Calculated properties

* La2NiTiO6 (R-3): r2SCAN+U shifted to the HSE06 gap refractive index in the long-wavelength limit 2.20, high-frequency dielectric constant 4.83, index of refraction n for 589 nm light 2.26, long-wavelength refractive-index anisotropy 0.059, optical anisotropy Δn (589 nm) 0.062, Abbe value 29
* Hf4Au2CN (P-3m1): DFT (r2SCAN) λ_dip (reflectance) 510 nm, dip reflectance 39 %
* Y4AuBiSe2 (P2/m): r2SCAN+rVV10 volume-specific absorption cross-section σ_abs/V of a small sphere in H₂O (400–700 nm) 19 μm²/μm³, volume-specific absorption cross-section σ_abs/V of a small sphere in H₂O (700–1350 nm) 11 μm²/μm³
* LiCaGdS3 (C2/m): DFT (r2SCAN) absolute value of eQV_zz/h at the calcium nucleus 1.30 MHz, highest Ca NQR frequency 0.253 MHz, principal EFG component Vzz at the Gd site 0.69 ×10²¹ V/m², EFG asymmetry parameter η at the Gd site 0.38, absolute value of eQV_zz/h at the gadolinium nucleus 21.3 MHz, highest Gd NQR frequency 10.9 MHz
* Ba2In2O5 (C2/m): DFT (r2SCAN) hull distance 65 meV/atom, E_coh per atom 4.82 eV atom⁻¹, ρ_calc 6.28 g/cm3
* B2 ScPd: DFT (r2SCAN) (remark: metallic, and in good metals electrons carry most of the heat) electronic heat conductivity λe at 300 K by the Wiedemann–Franz–Lorenz law 68 W/m·K, ratio of bulk modulus to shear modulus 3.07, compressional wave velocity 4.98 km s⁻¹, shear wave velocity 2.37 km s⁻¹, Debye velocity 2.67 km s⁻¹, T_Debye 304 K, glass limit of κ_lat 0.79 W/m·K [experiment: Debye temperature = 310 K (CsCl type, calorimetric, extrapolated to 0 K)]
* C22H36F8I2N2O2 (P-1): r2SCAN+rVV10 Bader partial charge averaged over C sites 0.28 e, Bader partial charge averaged over H sites 0.02 e, Bader partial charge averaged over O sites -0.60 e, Bader partial charge averaged over N sites -0.33 e, Bader partial charge averaged over I sites 0.21 e, Bader partial charge averaged over F sites -0.67 e
* FeCo5 (C2/m): DFT (r2SCAN) elastic stiffness C44 71.1 GPa, elastic stiffness C55 68.3 GPa, elastic stiffness C66 106 GPa, elastic stiffness C15 50.2 GPa, elastic stiffness C25 -50.2 GPa, elastic stiffness C35 3.7 GPa
* CaAg4Al6 (P-6m2): DFT (r2SCAN) V/N 18.3 Å³/atom
* Th2B2C3 (Pnnm): DFT (r2SCAN) elastic stiffness C44 78.8 GPa, elastic stiffness C55 79.8 GPa, elastic stiffness C66 130 GPa
* CoPt3 (C2/m): DFT (r2SCAN) bare intraband plasma frequency ħω_p 5.96 eV, lowest bare plasma energy over all polarisations 4.88 eV, plasmonic figure of merit −ε′/ε″ at 633 nm 0.66, solar absorptance of an opaque sample 27 %, fraction of daylight transmitted by a 10-nm-thick film 18 %, spectral width of the indefinite-permittivity range 0.00 eV
* Ba2Pt3AuIn4 (P-4m2): DFT (r2SCAN) volume-specific absorption cross-section σ_abs/V of a small sphere in H₂O (400–700 nm) 27 μm²/μm³, volume-specific absorption cross-section σ_abs/V of a small sphere in H₂O (700–1350 nm) 5.2 μm²/μm³
* CuAu2Zn3 (Cmmm): DFT (r2SCAN) V/N 14.7 Å³/atom
* Sr2Au2Zn (C2/m): DFT (r2SCAN) interband imaginary permittivity ε″ at 3 eV 5.8, interband imaginary permittivity ε″ at 5 eV 4.8
* MnPd4Te (C2/m): DFT (r2SCAN) 5p orbital population per Te atom (occupied states) 4.0, normalized first moment of the occupied Te 5p projected density of states about EF -5.34 eV
* C14H14Cu2I2N4 (P-1): r2SCAN+rVV10 principal EFG component Vzz at the Cu site -5.73 ×10²¹ V/m², EFG asymmetry parameter η at the Cu site 0.22, absolute value of eQV_zz/h at the copper nucleus 30.5 MHz, highest Cu NQR frequency 15.4 MHz, principal EFG component Vzz at the I site -15.9 ×10²¹ V/m², EFG asymmetry parameter η at the I site 0.21